DFT results

| Formula | System | Functional | Remark | min. d(C–Ta), adsorbate C to surface Ta [Å] |
|---|---|---|---|---|
| thiophene adsorbed on bare cubic TaN(100), distorted | coverage 0.65 per nm², intact | vdW-DF2 | the thin slab distorts; the surface is metastable, as it has a lower form | 2.36 |